First-principles data

We ran r2SCAN meta-GGA on Si on the Te site (Si_Te) in wurtzite cadmium(II) telluride (P6_3mc) (1 in 18) and found that its ΔE_sub is 3.74 eV.

We ran r2SCAN meta-GGA on iridium diphosphide (P2_1/c) and found that its V/N is 15.3 Å³/atom.

When a neutral Ge antisite on the Pd site (Ge_Pd) in PdNbGe (P-62m) (27-atom cell) is calculated with r²SCAN+SOC, the N(E) within ~0.4 eV of E_F is 0.605 states/eV per atom.

We ran HSE06 hybrid DFT on Br on the Se site (Br_Se) in Nb5Se4 (I4/m) (1 in 12) and found that its ΔE_sub is 1.85 eV.

We ran r2SCAN meta-GGA on the (010) surface plane of GaWSrO5 (C2/c) (9.1 Å film) and found that its ⟨d_NN⟩ is 1.928 Å, its height difference between the highest and lowest nuclei in the film is 8.363 Å and its minimum nearest-neighbour distance is 1.768 Å.

When the (10-10) surface plane of CuY3Mg3Ge2 (P-62m) (12.4 Å film) is calculated with r2SCAN meta-GGA, the ⟨d_NN⟩ is 2.817 Å, the height difference between the highest and lowest nuclei in the film is 11.25 Å and the minimum nearest-neighbour distance is 2.718 Å.

When Sn2Ir2Ba (I4/mmm) is calculated with PET-MAD-S 1.6 (machine-learned potential) (remark: without LO-TO splitting), the highest Γ-point phonon frequency is 200 1/cm.

When Cd on the Ta site (Cd_Ta) in fergusonite yttrium orthotantalate (C2/c) (1 in 4) is calculated with mBJ, the calculated occupied-unoccupied gap is 0.250 eV.